Simulation summary

Q: What does r2SCAN give for V segregated at the Σ3 (111)[1-10] symmetric tilt grain boundary in fcc Cu (in the boundary plane on an Cu site, 1 solute per 0.66 nm²) (remark: this method missed its lab check)?
A: The ΔE_seg (bulk Cu substitutional reference, negative = exothermic segregation) is 0.05 eV.

Task: estimate the LAK on r2SCAN geometries result for an O atom (bonded to 3 In and 1 Ga; 3.36 Å from the defect) at an O vacancy holding one H (charge -1; as H on metal; the missing O was bonded to 2 In and 2 Zn; nearest metals In at 1.7 Å, In at 2.1 Å, Zn at 2.3 Å, Zn at 2.3 Å and In at 3.2 Å) in amorphous multicomponent oxide with In, Ga and Zn cations in a mole ratio of 4:2:3 (remark: such values missed their lab check; a learned potential made the glass; metals trap two of the electrons, and in HSE06 such forms are almost never as stable as charge +1).
Answer: ¹⁷O NMR quadrupolar coupling parameter C_Q 2.15 MHz

Task: estimate the ωB97X-D3(BJ) result for the entrance-channel complex of the protolysis ScBr3(g) + CH3C(O)OH(g) → Sc(CH3C(O)O)Br2(g) + HBr(g) (singlet state).
Answer: H-Br internuclear distance for the bond formed in going from reactants to products 2.24 Å and MBO of the H–Br bond that forms in the reaction 0.16

Task: estimate the DD-PBE0 on HSE06 geometries result for Cr on Ti's site in anatase TiO2 in I41/amd (charge -1, spin 3/2, about D2d symmetry, nucleus: Ti with 6 O at 1.90 to 2.01 Å, 3.01 Å from the atom with the most spin, mean of 4 alike) (remark: hardly checked against measurements for such a metal).
Answer: isotropic HFCC of titanium-47 -1.10 MHz and axial component of the ⁴⁷Ti hyperfine tensor, (A∥ − a_iso)/2 -0.18 MHz

Q: What does HSE06 on r2SCAN geometries give for an In atom (bonded to 5 O; 2.92 Å from the defect) at interstitial H (charge -1; as H on metal; nearest metals Zn at 1.6 Å, Zn at 1.7 Å, In at 2.9 Å, In at 2.9 Å and Zn at 3.0 Å) in amorphous multicomponent oxide with In, Ga and Zn cations in a mole ratio of 1:1:4 (remark: such values missed their lab check, which had only other elements; a learned potential made the glass; usually not the lowest form at this charge)?
A: The C_Q (e²qQ/h) of ¹¹⁵In is -273 MHz.

Q: What does optB86b-vdW on r2SCAN geometries give for Al impurity in cubic HfC in Fm-3m (chemical-potential range limited by precipitation of the pure elements or by vacancies forming spontaneously, without other compounds as competing phases) (remark: not checked against measurements)?
A: The equilibrium interstitial diffusion activation energy Q in the Hf-rich limit, measured from its lowest-energy site is 5.14 eV and the equilibrium interstitial diffusion activation energy Q in the C-rich limit, measured from its lowest-energy site is 6.56 eV.

Task: estimate the HSE06 on r2SCAN geometries result for an O atom (bonded to 1 In, 1 Ga and 2 Zn; 3.30 Å from the defect) at an O vacancy with one H 2.5 Å away (charge -1; as H on metal; the missing O was bonded to 2 In, 1 Ga and 1 Zn; the metals nearest to the vacant site are In at 1.8 Å, In at 1.9 Å, In at 2.7 Å, In at 3.3 Å and Ga at 3.6 Å) in amorphous In-Ga-Zn oxide (In:Ga:Zn = 5:1:3) (remark: such values missed their lab check; a learned potential made the glass; it may ionize in a larger cell; metals trap two of the electrons, and in HSE06 such forms are almost never as stable as charge +1).
Answer: ¹⁷O NMR quadrupolar coupling parameter C_Q 2.40 MHz

Task: estimate the r2SCAN result for Os on the Sn site in rutile SnO2 in P42/mnm (M_tot = 1 μ_B at q = +3, M_tot = 0 μ_B at q = +2) (remark: one charge would lose its carrier to a band; such energies were too low in their lab check).
Answer: vertical luminescence energy for conduction-band electron capture, initial defect charge +3 1.53 eV and vertical optical ionization energy, hole to the valence band, initial charge state +3 0.24 eV

Q: What does RPBE//rev-vdW-DF2 give for the reaction CH2CHCH* → CH2CCH* + H* on Al/Rh-terminated RhAl(110) precovered with 5.9 Al(CH3) per nm² (1.01 nm² cell) (remark: the barrier may be far too high, as the path may not begin at the reactant's lowest pose; the layer rearranges into a higher form than its reference, and a lower one may exist; only an estimate, as no saddle converged)?
A: The difference in gas-referenced transition-state energy between the covered and clean surfaces (covered − clean) is 2.26 eV.

Q: What does HSE06 on r2SCAN geometries give for a Ga atom (bonded to 4 O at 1.84 to 1.87 Å) in amorphous ternary oxide containing gallium and zinc in a mole ratio of 2 to 1 (defect-free quenched configuration #8) (remark: such values missed their lab check; a learned potential made the glass)?
A: The ⁷¹Ga quadrupole coupling C_Q (eQV_zz/h) is 14.4 MHz.

Q: What does r2SCAN+rVV10 with HSE06 band edges give for Ir on the Sb site in alpha-Sb2Te3 (remark: this method missed its lab check)?
A: The only stable charge state q is 0.00 e.

Task: estimate the PBEsol on HSE06 geometries result for Li at an interstitial site next to Ge on the Si site in alpha-quartz SiO2 (charge 0, spin 1/2, about C1 symmetry, nucleus: Ge with 4 O at 1.78 to 2.01 Å, part of the defect and with the most spin) (remark: this charge is never the stable one).
Answer: germanium-73 quadrupole coupling constant (QCC) -32.7 MHz and site spin magnetisation (Voronoi-cell integration) 0.430 electrons

Task: estimate the CCSD(T) with measured sublimation enthalpies result for the reaction Ru(Me-amd)2(CO)2(g) + 3/2 SiH4(g) → Ru(s) + 3/2 SiH3N(C(CH3)(NCH3))(CH3)(g) + 1/2 C2H6(g) + CH2NH(g) + 2 CO(g) (Me-amd: N,N'-dimethylacetamidinate).
Answer: ΔrH(298 K) 0.61 eV

Q: What does r2SCAN+rVV10 give for initially bare rutile GeO2(110), after replacing 5.6 O per nm² by 2 Br each (1.07 nm² cell) (remark: a rebuilt layer, which a real surface needn't reach; sensitive to the slab's thickness)?
A: The N_broken (back bonds, per cell) is 22.

Task: estimate the DD-PBE0 on HSE06 geometries result for Nb on the Si site in beta-Si3N4 in P63/m (charge -1, spin 1, about Cs symmetry, nucleus: Si with 4 N at 1.67 to 1.73 Å, 3.18 Å from the atom with the most spin).
Answer: site spin magnetisation (Voronoi-cell integration) 0.010 electrons

Q: What does binary-encounter-Bethe (BEB) theory on G0W0 levels//ωB97X-D3(BJ) give for gaseous WBr6 (name: tungsten hexabromide) (remark: not checked against measurements)?
A: The total electron impact ionisation cross-section at 10 eV is 0.0616 Å², the total electron impact ionisation cross-section at 12 eV is 2.39 Å², the total electron impact ionisation cross-section at 15 eV is 7.81 Å², the total electron impact ionisation cross-section at 20 eV is 16.1 Å², the total electron impact ionisation cross-section at 30 eV is 25.5 Å² and the total electron impact ionisation cross-section at 50 eV is 31.4 Å².

Task: estimate the HSE06 result for interstitial H near the SiO2/4H-SiC interfaces on both polar faces (model 3) (0.1 Å into the amorphous SiO2 from interface 2, the C face, (000-1), of 4H-SiC against SiO2, bonded to 1 C at charge +1, bonded to 1 Si at charge -1) (remark: one site in one model; its depth differs with its charge; this method missed its lab check; includes rebonding).
Answer: ΔQ (+1/-1) 11.8 amu^½ Å

Task: estimate the rev-vdW-DF2 result for Mo(CH2CHCH2)Cp(CO)2 adsorbed on Mo(321) precovered with 10.8 NH per nm² (cell cross-section 1.67 nm^2) (remark: an adsorbed state may be short-lived; it may split as it lands).
Answer: net Bader charge of the adsorbate -0.07 e, Δφ on adsorption 0.20 eV and harmonic ν_max of the adsorbate 3153 1/cm

Task: estimate the r2SCAN+rVV10 result for a tetragonal P4mm KNbO3(001) slab between two VN(001) contacts held at the same potential (16 cation planes thick, ending in NbO2 below and KO above, rock-salt VN strained to fit the film, started as one domain, polarized away from the top interface) (remark: the same calculation in HSE06 missed its lab check; sensitive to the k-mesh; carriers spilled into the film in r2SCAN+rVV10, so barriers and fields reflect a pinned band edge, not the interface).
Answer: electron Schottky barrier height with polarization pointing away from the interface -0.49 eV, n-type SBH (polarization into the interface) -0.27 eV, hole injection barrier at the electrode from which the polarization points away 2.47 eV and Φp (P pointing toward the interface) 2.26 eV

Task: estimate the RPBE//rev-vdW-DF2 result for the reaction Zr(CH3NCH2)(N(CH3)2)* → Zr(N(CH3)2)* + CH3NCH2* on Al-terminated D023-ZrAl3(110) (remark: this method puts whole depositions too far uphill).
Answer: ΔEr (each adsorbed species calculated separately) 0.66 eV

Task: estimate the r2SCAN+rVV10 result for Mg_4 cluster on the clean TiC(100) surface (lowest-energy structure lying parallel to the surface).
Answer: closest Mg···Mg contact within the cluster 2.82 Å, nearest-neighbor distance to a surface C atom 2.17 Å, Hirshfeld-partitioned net spin moment on the supported cluster 0.0 μ_B and binding energy of the cluster to the surface, relative to the free cluster in the same frozen geometry (positive if bound) 5.87 eV

Q: What does binary-encounter-Bethe (BEB) theory on G0W0 levels//ωB97X-D3(BJ) give for gaseous Rh(SiH3)(CO)3 (name: tricarbonyl(silyl)rhodium) (remark: not checked against measurements)?
A: The total electron-impact ionization cross section at the peak is 19.6 Å² and the electron energy at which the ionization cross section peaks is 80 eV.

Task: estimate the optB88-vdW//rev-vdW-DF2 result for the formation of Rh(CH3C(O)CHC(CH2)O)(acac)* and H* from Rh(acac)2* on Rh(100) (acac: acetylacetonate) (remark: the same calculation in rev-vdW-DF2 missed its lab check).
Answer: energy barrier for the surface reaction from the adsorbed initial state 0.36 eV

Q: What does r2SCAN+rVV10 give for initially bare GaAs(110), after adsorbing 4.4 Br per nm² (1.35 nm² cell) (remark: a rebuilt layer, which a real surface needn't reach)?
A: The mean Bader charge before modification of surface Ga bonded to 1 Br of the added atoms is 0.70 e, the average Bader charge on surface Ga atoms with 1 added Br, after surface modification is 0.94 e, the average initial length of the Ga–As back bonds left unbroken by the modification, for surface Ga atoms that bond to 1 added Br is 2.438 Å and the ⟨d(Ga–As)⟩ of the intact back bonds after modification for surface Ga bonded to 1 of the added Br atoms is 2.471 Å.

Task: estimate the LAK on r2SCAN geometries result for an O atom (bonded to 1 In and 2 Ga; 2.97 Å from the defect) at an O vacancy holding one H (charge -1; as H on metal; the missing O was bonded to 2 In and 1 Ga; nearest metals In at 1.6 Å, Ga at 1.8 Å, In at 2.5 Å, Ga at 3.1 Å and Ga at 3.3 Å) in amorphous ternary oxide containing indium and gallium in a mole ratio of 1 to 2 (remark: such values missed their lab check; a learned potential made the glass; metals trap two of the electrons, and in HSE06 such forms are almost never as stable as charge +1).
Answer: ¹⁷O NMR quadrupolar coupling parameter C_Q 5.03 MHz

Task: estimate the PBEsol on HSE06 geometries result for Ca on the Al site next to Ca on the Al site in wurtzite AlN in P63mc (charge -1, spin 1/2, about Cs symmetry, nucleus: Al with 4 N at 1.84 to 1.89 Å, 1.84 Å from the atom with the most spin, mean of 2 alike) (remark: the isotropic part lacks core polarization).
Answer: isotropic hyperfine parameter a for ²⁷Al -21.3 MHz and ²⁷Al dipolar hyperfine coupling b (A∥ = a_iso + 2b) 0.72 MHz

Task: estimate the PBE0-D3(BJ)/SMD//B3LYP-D4 result for the Si-O bond hydrolysis of Si(OH)F2-OH with H3PO4 assistance in aqueous medium (3 additional explicit water molecules, 1 M etchant, associative mechanism) (remark: this method missed its lab check; in ωB97M-V/SMD it lies below a neighboring minimum, so is no barrier from that side).
Answer: Gibbs free energy change at 25 °C from the isolated reactants to the third transition state (transfer of hydrogen) 22.1 kJ mol⁻¹

Task: estimate the DD-RSH-CAM result for I on Sb's site in zinc-blende GaSb in F-43m (remark: a further charge may be stable).
Answer: highest thermodynamically stable charge state 2 e

Task: estimate the DD-PBE0 on r2SCAN geometries result for a single Co interstitial in amorphous sp² BN (total charge +1, EF halfway between the band edges, sample mean over cells with the metal at each cell's lowest-energy site) (remark: not checked against measurements; the glass is a bond-switching model; the glass settled further in some cells; charge or spin leaves the guest in some cells).
Answer: solution energy referenced to the isolated Co atom -2.54 eV

Task: estimate the HISS result for a Si vacancy defect near the (001) Si/Si4O5N2 interface (in Si, 2.1 Å from interface 1, site coordinated by 4 Si, EF at the Si VBM, chemical potential referenced to Si) (remark: one site in one model; not checked against measurements).
Answer: E^f (q = +2) 3.55 eV, E^f (q = +1) 3.50 eV, E^f (q = -1) 5.11 eV and E^f (q = -2) 6.95 eV

Task: estimate the r2SCAN result for an O atom (bonded to 3 Ga at 1.88 to 1.95 Å) in glassy Ga2O3 (defect-free quenched configuration #6) (remark: such values missed their lab check; a learned potential made the glass).
Answer: ¹⁷O NMR quadrupolar coupling parameter C_Q 5.62 MHz and quadrupolar asymmetry parameter ηQ 0.49

Q: What does TASK on r2SCAN geometries give for InGaZnO4:B (R3m) at a doping concentration of 7.7×10²⁰ cm⁻³ (6.25% of Ga replaced) (Ga/Zn layer-ordered crystal, periodic neutral dopants on Cs sites, pristine r2SCAN cell, no SOC) (remark: not checked against measurements)?
A: The host-band free-carrier count per dopant is 0.00.